Calculated properties

ScTa3Nb5 (Imm2, orthorhombic)
functional: r2SCAN+D3(BJ)+SOC
remark: doubtful: it includes the strain energy of another functional's geometry
ΔH_mix relative to ScNb8 (I4/mmm) and ScTa8 (I4/mmm): 1.297 meV per atom